Computed values

Within PBE, MgCd2Zn3O6 (C2) is found to have an electron band mass of 0.13 m₀.

Within revTPSS, ordered Si$_{2.5}$Ge$_{0.5}$N$_{4}$ (I$\bar{4}$) is found to have an electron band mass of 0.62 m₀.

Within r²SCAN+rVV10, Mg$_{6}$As$_{2}$BiSb (Fmm2) is found to have an electron band mass of 0.12 m₀.

Within PBE, ScAl$_{2}$GaO$_{6}$ (scandium aluminum gallium oxide) (R3) is found to have an electron band mass of 0.44 m₀.